Computed values

compound & functional & remark & result \\
\hline
pseudomorphic Ru film on the bare cubic TaN(100) surface & RPBE & the same calculation in r2SCAN+rVV10 missed its lab check on wetting; depends on the slab's thickness, as the crystal is unstable; includes a change of the substrate itself; a form with a torn or sheared substrate is lower; a soft, vacancy-free slab, unlike the real crystal; the slab's layers can slide, which moves energies by 0.2 eV & film growth energy per atom for monolayer 2, referenced to the relaxed bulk metal 0.58 eV \\
pseudomorphic Os on Ni(111) & rev-vdW-DF2 & the same calculation in r2SCAN+rVV10 missed its lab check on wetting; the program warned about an electronic state & film growth energy per atom for monolayer 2, referenced to the relaxed bulk metal 1.12 eV; film growth energy per atom for monolayer 3, referenced to the relaxed bulk metal 1.15 eV \\
Nb lattice-matched in-plane to an Au(100) substrate & rev-vdW-DF2 & the same calculation in r2SCAN+rVV10 missed its lab check on wetting; a layer relaxed to another structure in this method & film growth energy per atom for monolayer 2, referenced to the relaxed bulk metal -0.27 eV; film growth energy per atom for monolayer 3, referenced to the relaxed bulk metal 0.29 eV \\
pseudomorphically strained Pb thin film on an adsorbate-free ZrN(100) substrate & PBEsol & the same calculation in r2SCAN+rVV10 missed its lab check on wetting; a layer relaxed to another structure in this method & film growth energy per atom for monolayer 2, referenced to the relaxed bulk metal 0.05 eV \\